Simulation summary

According to optB86b-vdW on r2SCAN geometries, Cd dissolved in TiSi2 (titanium disilicide) in Fddd (chemical potentials bounded by the elemental phases or spontaneous vacancy formation, competing compounds not considered) (remark: not checked against measurements) has an equilibrium activation energy of diffusion as an interstitial, from its most stable site (Ti-rich) of 3.75 eV and an equilibrium activation energy of diffusion as an interstitial, from its most stable site (Si-rich) of 2.93 eV.
At the rev-vdW-DF2//r2SCAN+rVV10 level, the reaction H2S(g) → SH* + H* (dissociative adsorption; SH goes to the Al atom and H to the Sb atom) at two bonded surface atoms (bare Al and bare Sb) on bare AlSb(110) surface (surface supercell of 1.61 nm²) (remark: not checked against measurements) shows an adsorption energy before reaction (negative if bound) of -0.89 eV and a reaction energy (from the separated reactants to the product) of -0.74 eV.